With PBEsol, we obtain for Co3FeNi (Pmm2, orthorhombic) (in the IrCo3Ni lattice) an average DOS within approximately ±0.4 eV of the Fermi level of 1.456 states/eV per atom, a spin polarisation in the vicinity of the Fermi level of -0.24 % and a maximum spin magnetic moment on a single atom of 2.444 Bohr magnetons. Calculations on C8Si5V3 (P3m1, trigonal) with PBEsol yield an average DOS within approximately ±0.4 eV of the Fermi level of 0.390 states/eV per atom, a spin polarisation in the vicinity of the Fermi level of 11.32 % and a maximum spin magnetic moment on a single atom of 0.616 Bohr magnetons. Calculations on Ba2CoAuN2 (Pmmm) (on the lattice of Ba2CoCuN2) with PBEsol yield an average DOS within approximately ±0.4 eV of the Fermi level of 0.438 states/eV per atom and a maximum spin magnetic moment on a single atom of 0.511 Bohr magnetons. Calculations on C6Sc8Zr (R-3, rhombohedral) (pressure: 1.5 GPa) with PBEsol yield an average DOS within approximately ±0.4 eV of the Fermi level of 0.529 states/eV per atom. Calculations on HfNb3O8 (R-3m, rhombohedral) (-2% biaxial strain parallel to (0001)) with r2SCAN yield an average DOS within approximately ±0.4 eV of the Fermi level of 0.909 states/eV per atom. Calculations on NbS2Se2V (P-3m1, trigonal) (FM ordering) with rVV10 yield an average DOS within approximately ±0.4 eV of the Fermi level of 0.620 states/eV per atom, a spin polarisation in the vicinity of the Fermi level of 13.25 % and a maximum spin magnetic moment on a single atom of 0.801 Bohr magnetons. Calculations on Co3FeTi4 (I4/mmm, tetragonal) (I4/mmm-ordered, unlike-pair fraction 50%) with PBEsol yield an average DOS within approximately ±0.4 eV of the Fermi level of 0.991 states/eV per atom, a spin polarisation in the vicinity of the Fermi level of 16.61 %, a maximum spin magnetic moment on a single atom of 0.766 Bohr magnetons and a ΔE vs. P4/mmm order of 1.341 meV atom⁻¹. Calculations on Pt7Ge2Si2 (P3m1) with PBEsol yield an average DOS within approximately ±0.4 eV of the Fermi level of 0.355 states/eV per atom. Calculations on AlNi12Si3 (P4/mmm, tetragonal) (+4.5% uniaxial deformation along [001]) with r2SCAN yield an average DOS within approximately ±0.4 eV of the Fermi level of 0.760 states/eV per atom, a strain-induced change in total energy of 13.71 meV atom⁻¹ and a uniaxial stress (tension positive) of 9.754 GPa. With AM05, we obtain for L12 CoPt3 (up-up-down-down magnetic structure) an average DOS within approximately ±0.4 eV of the Fermi level of 1.529 states/eV per atom, a maximum spin magnetic moment on a single atom of 1.923 Bohr magnetons and a ΔE with respect to the parallel-spin start of 63.16 meV per Co atom. In the lab, CoPt3 (Cu3Au type, Pm-3m) shows an ordered moment of 1.64 μB (for Co, atomically ordered). Calculations on AgLa4Se7 (C2/m, monoclinic) with r2SCAN yield an average DOS within approximately ±0.4 eV of the Fermi level of 0.069 states/eV per atom. Calculations on NbSeS (Pm) with r2SCAN+D3(BJ) yield an average DOS within approximately ±0.4 eV of the Fermi level of 0.566 states/eV per atom. With PBEsol, we obtain for Co6Mg3Al2Si (Immm) (at 4.5 GPa) an average DOS within approximately ±0.4 eV of the Fermi level of 0.625 states/eV per atom. With PBEsol, we obtain for Co3Ga4Pt (R3, rhombohedral) (magnetic moments reversed on every other (0001) plane) an average DOS within approximately ±0.4 eV of the Fermi level of 0.859 states/eV per atom, a maximum spin magnetic moment on a single atom of 0.000 Bohr magnetons and an E − E(FM start) of 1.18 meV per Co atom. With LDA, we obtain for AgAuBr2CuI2 (Aem2, orthorhombic) an average DOS within approximately ±0.4 eV of the Fermi level of 0.825 states/eV per atom. With HSE03, we obtain for Mo8NbW2 (C2/m, monoclinic) (-1.6% biaxial strain parallel to (010)) an average DOS within approximately ±0.4 eV of the Fermi level of 0.430 states/eV per atom, a strain-induced change in total energy of 15.18 meV atom⁻¹ and an avg. in-plane stress (+ = tension) of -9.900 GPa. Calculations on Co2Mn3Ni2Pt (Fmm2, orthorhombic) (+1.2% biaxial strain parallel to (001)) with PBEsol (remark: doubtful) yield an average DOS within approximately ±0.4 eV of the Fermi level of 1.182 states/eV per atom, a maximum spin magnetic moment on a single atom of 2.839 Bohr magnetons, a strain-induced change in total energy of 3.465 meV atom⁻¹ and an avg. in-plane stress (+ = tension) of 3.880 GPa. Calculations on FeZn6 (Fm-3m, cubic) (non-spin-polarized) with r2SCAN yield an average DOS within approximately ±0.4 eV of the Fermi level of 0.433 states/eV per atom and a relative energy vs. the run started from ferromagnetic order of 349.0 meV per Fe atom. Calculations on ordered Ba2.5Sr0.5LaCd4 (I4/mmm, tetragonal) with r2SCAN+SOC yield an average DOS within approximately ±0.4 eV of the Fermi level of 0.827 states/eV per atom. Calculations on NbSe7TeW3 (P3m1, trigonal) (-3% uniaxial deformation along [1-100]) with HSE12 yield an average DOS within approximately ±0.4 eV of the Fermi level of 0.195 states/eV per atom. Calculations on ordered RuNi3Si1.5Ge0.5 (Pm, monoclinic) (-1% biaxial strain parallel to (100)) with r2SCAN yield an average DOS within approximately ±0.4 eV of the Fermi level of 0.566 states/eV per atom, a strain-induced change in total energy of 2.276 meV atom⁻¹ and an avg. in-plane stress (+ = tension) of -3.092 GPa. With r2SCAN, we obtain for Ag2Al2Co (R3m, rhombohedral) (magnetic moments reversed on every other (0001) plane) an average DOS within approximately ±0.4 eV of the Fermi level of 0.364 states/eV per atom and a maximum spin magnetic moment on a single atom of 1.618 Bohr magnetons. Calculations on Cu2GaFeO4 (P-6m2) with PBEsol yield an average DOS within approximately ±0.4 eV of the Fermi level of 0.367 states/eV per atom, a spin polarisation in the vicinity of the Fermi level of -91.13 % and a maximum spin magnetic moment on a single atom of 0.923 Bohr magnetons. With HSE06, we obtain for AsMoP (Pca21, orthorhombic) an average DOS within approximately ±0.4 eV of the Fermi level of 0.134 states/eV per atom.